Simulation summary

Calculations on Al(CH3CH(CH2)CH3)2(Me-amd) adsorbed on Al-terminated NiAl(100) (Me-amd: N,N'-dimethylacetamidinate) with rev-vdW-DF2 (remark: this method missed its lab check; some starts fell apart, so it may be short-lived) yield an adsorption energy, with more negative values meaning stronger binding of -3.08 eV and an E_f (vs. Al(s), CH4(g), NH3(g), H2(g)) of 5.36 eV.
With r2SCAN+rVV10, we obtain for wurtzite AlN with O on 6.25% of the anion sites and compensating vacancies on 2.08% of the cation sites ((0001) film at 0% biaxial strain, Al47N45O3 cell, lowest unconstrained path found for polarization reversal in 48 formula units) (remark: not checked against measurements) a ferroelectric switching barrier of 84.1 meV per formula unit.
Calculations on the point defect Bi_Si in HfSiO4 [I41/amd, no. 141] with r2SCAN yield a number of unpaired electrons in the +1 charge state of 0.0, a number of unpaired electrons in the 0 charge state of 1, a number of unpaired electrons in the -1 charge state of 0.0, a number of unpaired electrons in the -2 charge state of 1, a number of unpaired electrons in the -3 charge state of 0.0 and a number of unpaired electrons in the -4 charge state of 1.
Calculations on the reaction C2H2* → 2 CH* on Al-terminated θ-CuAl2(001) precovered with 5.5 N per nm² (1.46 nm² cell) with harmonic transition-state theory on r2SCAN+rVV10//rev-vdW-DF2 (remark: the same calculation in rev-vdW-DF2 missed its lab check on clean surfaces' barriers; the surface itself rearranges; the barrier may be too high, as the path starts above the reactants' lowest state; the layer rearranges into a higher form than its reference, and a lower one may exist) yield a log10 of the reverse rate coefficient in s⁻¹ per surface site at 300 °C, for unit coverages of the reacting species of -5.0.
With PBEsol, we obtain for the band of the bend of OH bonded to Si (mixed with the Si-O stretch of OH bonded to Si; motion of the slab's own bonds; the 3rd highest in wavenumber of 3 such; 2 modes per cell) at the reacting site before the step Hf-O-H* + ZrCl4 → Hf-O-ZrCl3* + HCl (earlier: HfCl4 binds at O-H and loses Cl as HCl, then H2O replaces the grafted group's Cl with OH, releasing HCl (three times)) on hydroxylated α-cristobalite SiO2(101) (single silanols, 4.9 OH/nm²) (1.6 nm² cell) (remark: not checked against measurements; rough, from few k-points) an IR intensity per cell summed over both in-plane directions of 150 km/mol.
With RPBE//rev-vdW-DF2, we obtain for the reaction Si2Cl6* → 2 SiCl3* on Si-terminated tetragonal MoSi2(112) precovered with 3.2 N(CH3)2 per nm² (1.24 nm² cell) (remark: DFT didn't follow the whole path; further bonds break past the saddle; the reactant is unbound in this method, so this means little) an activation energy from the adsorbed reactant of 3.87 eV.
With rev-vdW-DF2, we obtain for an ordered monolayer of the carboxylic acid C19H38O2 (R-COOH → RCOO* + ½ H2, R = octadecyl) on adsorbate-free Pd(111) surface (5.09 molecules per nm², 1 per cell) (remark: this kind of calculation missed its lab check; r2SCAN+rVV10's magnetism here may be an artefact) a monolayer height, measured from the uncoated surface's highest atom to the molecules' highest atom with H omitted of 22.7 angstrom.
With PBEsol, we obtain for Pca2₁ HfO2 with La on 6.25% and Nb on 6.25% of the cation sites ((001) film at 0% biaxial strain, one quasi-random Hf28La2Nb2O64 cell, uniform polarization reversal with oxygen crossing the cation planes, through Pbcm) (remark: the same calculation in r2SCAN+rVV10 missed its lab check; real films switch at far lower fields) an intrinsic coercive field from max. dE/dP along the path, forward switching of 17.5 MV/cm and a backward intrinsic coercive field (maximum-slope estimate from the switching path) of 16.8 MV/cm.
With r2SCAN+rVV10, we obtain for polar orthorhombic HfO2 whose cation sites are 6.25% Y and 6.25% Gd, with 3.12% of the O sites vacant to compensate (stress-free, one quasi-random Hf28Y2Gd2O62 cell, uniform polarization reversal with the polar and spacer layers swapping roles) (remark: 4f levels left out) a transition-state volume per cation of 33.91 Å^3 and a calculated bandgap energy (at the transition state) of 4.44 eV.
Calculations on La,F-codoped t-HfO2 (P42/nmc) with 12.5% La on the cation sublattice and 6.25% F on the anion sublattice (stress-free, one quasi-random Hf28La4O60F4 cell) with PBEsol (remark: the same calculation in r2SCAN+rVV10 missed its lab check; the tetragonal cell is distorted, and is tetragonal only on average) yield an orientationally averaged static dielectric constant, clamped cell of 29.1, a lowest eigenvalue of the clamped static dielectric tensor of 26.9, an intermediate principal value of the clamped static dielectric tensor of 28.6 and a largest principal static dielectric constant at fixed strain of 31.9.
Calculations on the band of the bend of OH bonded to Ga (mixed with the bend of OH bonded to two Zn; one mode per cell) at the reacting site before the step O-AlCl2* + H2O → O-AlCl(OH)* + HCl (earlier: AlCl3 monomer binds at O-H and loses Cl as HCl) on amorphous InGaZnO4 surface carrying 6.9 × 10¹⁴ OH/cm² (1.2 nm² cell) with r2SCAN+rVV10 (remark: one small patch, and a learned potential made the glass) yield a relative contribution of the named vibration to the band of 62 %.
With r2SCAN, we obtain for the Y_La–O_i pair in hexagonal La2O3 [P-3m1, no. 164] (charge 0, on the O site with 6 La at 2.73 Å) (remark: such values missed their lab check) an initial-state O 1s BE shift vs. pristine bulk (one atom, 3.3 Å from defect center) of 0.02 eV, an initial-state O 1s core-level shift (CLS) in binding energy vs. pristine bulk, mean over 2 atoms 3.4 Å from the defect centre of -0.04 eV, an initial-state O 1s BE shift vs. pristine bulk (one atom, 3.8 Å from defect center) of 0.02 eV, an initial-state O 1s BE shift vs. pristine bulk (one atom, 4.2 Å from defect center) of 0.06 eV, an initial-state O 1s BE shift vs. pristine bulk (one atom, 4.4 Å from defect center) of -0.01 eV and an initial-state O 1s BE shift vs. pristine bulk (one atom, 4.8 Å from defect center) of -0.09 eV.